CoSnF$_6$ [I4/m], spins alternating (101) planes
functional: r2SCAN
net magnetic moment: 0.0 μB per atom

Ba$_2$CoAuN$_2$ [Pmmm]
functional: HSE06
net magnetic moment: 0.0 μB per atom

Eu$_2$Co$_3$RuSi$_4$ [C222], +3% uniaxial strain along [010]
functional: r2SCAN
net magnetic moment: 1.4 μB per atom

Sr2NiO3I [P4/nmm]
functional: HSE06
net magnetic moment: 0.1 μB per atom

Ba$_2$FePbO$_6$ [Fm-3m], at 3 GPa
functional: r2SCAN
remark: not the ground state
net magnetic moment: 0.4 μB per atom

α-NiMoO4 [C2/m], +2.4% biaxial strain in the (100) plane, other dimensions held
functional: B3PW91
net magnetic moment: 0.3 μB per atom

Mo$_4$CrMn$_3$ [P4/mmm], +1% biaxial strain in the (001) plane
functional: mBEEF
remark: doubtful
net magnetic moment: 0.6 μB per atom

VMoF6 [R-3]
functional: LDA
net magnetic moment: 0.6 μB per atom

TaFeAgO$_6$ [P312], on the lattice of TaRuAgO6
functional: r2SCAN
net magnetic moment: 0.3 μB per atom

Mn$_4$N [Pm-3m], +1.6% uniaxial strain along [111], other dimensions held
functional: LDA
net magnetic moment: 0.3 μB per atom
experimental value: unstrained Mn4N (Pm-3m): saturation moment per atom 0.234 μB (4.2 K, ferromagnetic component, neutron diffraction)

CrFe$_3$N$_4$ [Pc]
functional: PBEsol
net magnetic moment: 0.1 μB per atom

Sr$_2$TiCrO$_6$ [P1]
functional: PBE+U
net magnetic moment: 0.2 μB per atom

Mn4IrPdNi2 [Cmmm], at 10 GPa
functional: r2SCAN
net magnetic moment: 1.8 μB per atom

V2CrIr9 [P4/mmm]
functional: LDA
net magnetic moment: 0.1 μB per atom

Re$_5$Fe [Cmmm]
functional: r2SCAN
remark: doubtful: two programs disagree under PBEsol
net magnetic moment: 0.4 μB per atom

AgDyLa$_{2}$ [I4/mmm]
functional: HSE06
net magnetic moment: 1.4 μB per atom

Rb$_2$VCl$_2$Br$_4$ [I4/mmm], spins up-up-down
functional: r2SCAN
net magnetic moment: 0.0 μB per atom

Mg$_2$Sc$_2$Co [I4/mmm], at 4 GPa
functional: PBEsol
remark: doubtful: the k-mesh, or the interpolation on it, may be too coarse
net magnetic moment: 0.1 μB per atom

TaCo$_7$ [Fm-3m]
functional: HSE03
net magnetic moment: 1.5 μB per atom

γ′-Co$_4$N, +2% uniaxial strain along [001]
functional: PBEsol
net magnetic moment: 1.2 μB per atom

Mn$_4$FePtNi$_4$ [P4mm], +1.6% biaxial strain in the (001) plane
functional: OFR2
net magnetic moment: 2.0 μB per atom

Cu5Ni7 [P3m1]
functional: MN15-L
net magnetic moment: 0.4 μB per atom

W$_3$VS$_8$ [P-6m2], on the lattice of W3VSe8
functional: BEEF-vdW
net magnetic moment: 0.1 μB per atom

Li$_2$PbMnCl$_6$ [P-1], spins parallel
functional: CAM-B3LYP
net magnetic moment: 0.5 μB per atom